* hafnium at the Σ5 (001) twist grain boundary in face-centered cubic copper, substituting on the most open Cu site, one solute atom per 0.64 nm²: r²SCAN (remark: this method missed its lab check; may depend strongly on the coverage) dopant or impurity segregation energy, bulk Cu substitutional site as zero (negative if trapped) -0.73 eV